amorphous 61SiO2-22Al2O3-17.1TiO2 (mol%)
functional: r²SCAN with HSE06's shift
remark: a learned potential made the glass
calculated Tauc gap: 4.64 eV
refractive index at 633 nm: 1.648

amorphous 94.2HfO2-5.8La2O3 (mol%)
functional: r²SCAN with HSE06's shift
remark: a learned potential made the glass
calculated Tauc gap: 5.51 eV
refractive index at 633 nm: 2.086

amorphous 31In2O3-53.8ZnO-6.9Ga2O3-8.3GeO2 (mol%)
functional: r2SCAN
remark: a learned potential made the glass
static dielectric constant: 14.6

amorphous Sb50As6Se24Te20
functional: r²SCAN+rVV10
remark: a learned potential made the glass
density: 5.732 g/cm³
Young's modulus: 25.0 GPa
mean coordination: 2.69
mean bond length: 2.783 Å
formation energy: -0.0350 eV/atom

amorphous Ge13Te60Se27
functional: r²SCAN with HSE06's shift
remark: a learned potential made the glass
refractive index at 1550 nm: 3.901

a-Zr0.55Si0.38Al0.07O1.108N0.571
functional: r2SCAN
remark: a learned potential made the glass
static dielectric constant: 16.1

amorphous Si57Al24Zr10B9 oxynitride with 16% N
functional: r²SCAN+rVV10
remark: a learned potential made the glass
density: 2.772 g/cm³
Young's modulus: 97.1 GPa
mean coordination of the cations: 4.10
mean bond length: 1.730 Å
formation energy: -2.67 eV/atom

amorphous 91Al2O3-9Ta2O5 (mol%)
functional: r²SCAN with HSE06's shift
remark: a learned potential made the glass
calculated Tauc gap: 5.14 eV
refractive index at 633 nm: 1.743

amorphous 28.5La2O3-54HfO2-17.5Al2O3 (mol%)
functional: r²SCAN+rVV10
remark: a learned potential made the glass
density: 6.826 g/cm³
Young's modulus: 111 GPa
mean coordination of the cations: 6.14
mean bond length: 2.234 Å
formation energy: -3.64 eV/atom

amorphous Si70Al23Ba7 oxynitride with 65% N
functional: r2SCAN
remark: a learned potential made the glass
static dielectric constant: 8.86

amorphous 46.9HfO2-29.6ZrO2-13Ta2O5-10.5Nb2O5 (mol%)
functional: r²SCAN+rVV10
remark: a learned potential made the glass
density: 7.335 g/cm³
Young's modulus: 117 GPa
mean coordination of the cations: 6.28
mean bond length: 2.070 Å
formation energy: -3.39 eV/atom

amorphous Si58La18Zr15Al9 oxynitride with 32% N
functional: r²SCAN+rVV10
remark: a learned potential made the glass
density: 4.046 g/cm³
Young's modulus: 109 GPa
mean coordination of the cations: 4.90
mean bond length: 2.010 Å
formation energy: -2.60 eV/atom